DFT results

4H-silicon carbide, substitutional vanadium impurity at the silicon site neighboring a substitutional fluorine impurity at the carbon site
functional: HSE
remark: F_C–V_Si(+4) may not be converged
pair binding energy (EF at the VBM, energy cost of separating the pair): -0.20 eV

tetragonal SrAg₂Ge₂ (101) surface [I4/mmm], terminated by half a layer of Sr over Ag
functional: r²SCAN
surface formation energy: 0.90 J/m2

baddeleyite-type hafnia, sulfur–sulfur complex (S_O–S_O)
functional: HSE
remark: the host may rearrange around S_O–S_O(+8); S_O–S_O(+8) may not be converged; a level of S_O–S_O may be missing
metastable (8+/7+) thermodynamic transition level above the valence band edge: 1.34 eV
metastable (8+/7+) thermodynamic transition level below the conduction band edge: 4.35 eV

monoclinic BaIr₂Si₂ [P2₁/c], dilute limit of Ca doping
functional: r²SCAN
remark: it replaces Ba; with a chemical potential of -1.87 eV for the replaced atom
solution enthalpy referenced to the pure solute element: -1.57 eV